tetragonal Ca$_4$MnCu$_5$Ni$_2$As$_8$ (I$\bar{4}$2m) by PET-OMat-S (machine-learned potential) -> B$_0$ 74 GPa
KSnBr3 (Cmcm) by PET-OMAD-S (machine-learned potential) -> B$_0$ 19 GPa
hexagonal Mn$_2$Fe$_5$Co (P$\bar{6}$m2) by MACE-MPA-0 (machine-learned potential) -> B$_0$ 168 GPa
AuCu4MgZn3 (Fmm2) by SevenNet-l3i5 (machine-learned potential) -> B$_0$ 104 GPa
orthorhombic Ba$_2$IrO$_3$ (Immm) by PBEsol -> B$_0$ 112 GPa
cubic Mn$_{12}$Ge$_2$SnSi (Fm$\bar{3}$) by SevenNet-0 (machine-learned potential) -> B$_0$ 176 GPa
Sc2Si3Ge3 (C2/m) by PET-OMat-S (machine-learned potential) -> B$_0$ 82 GPa
tetragonal CaMg$_2$ZnN (P4/mmm) by HSE06 -> B$_0$ 63 GPa
tetragonal MnGaGe (P4/nmm) by r2SCAN -> B$_0$ 49 GPa
RhPt3 (Fmmm) by MACE-MPA-0 (machine-learned potential) -> B$_0$ 247 GPa
cubic Hf$_6$Ga$_2$N (Fm$\bar{3}$m) by r2SCAN -> B$_0$ 142 GPa
tetragonal MgCd$_2$Hg$_2$Se$_5$ (I$\bar{4}$m2) by PBEsol -> B$_0$ 51 GPa
IrIn2BiO8 (Cmmm) by MACE-MPA-0 (machine-learned potential) (remark: not the ground state) -> B$_0$ 136 GPa
orthorhombic Hf$_2$Zr$_4$GaSb$_2$ (Amm2) by PBEsol -> B$_0$ 125 GPa
tetragonal Ag$_2$AlGaTe$_4$ (I$\bar{4}$) by PET-OMat-S (machine-learned potential) -> B$_0$ 41 GPa
tetragonal GeC$_3$ (P$\bar{4}$m2) by GFN1-xTB (tight binding) -> B$_0$ 291 GPa
andalusite-type Al$_2$GeO$_5$ by MACE-MPA-0 (machine-learned potential) -> B$_0$ 130 GPa
orthorhombic MnFe$_2$Co (Pmm2) by MEAM (force field) -> B$_0$ 181 GPa
monoclinic Sc$_6$Ir$_3$RhCu$_2$ (Cm) by SevenNet-0 (machine-learned potential) -> B$_0$ 124 GPa
NiRu8 (I4/mmm) by PET-OMat-S (machine-learned potential) -> B$_0$ 277 GPa
monoclinic Mg$_2$Hg$_2$TeSe$_3$ (Pm) by PET-OMAD-S (machine-learned potential) -> B$_0$ 44 GPa
Fe3InSnPb (Amm2) by PBEsol -> B$_0$ 99 GPa
In₂CrTeO₈ (Cmmm) by MACE-MPA-0 (machine-learned potential) -> B$_0$ 151 GPa
rhombohedral Y$_2$PTe (R$\bar{3}$m) by MACE-MPA-0 (machine-learned potential) -> B$_0$ 71 GPa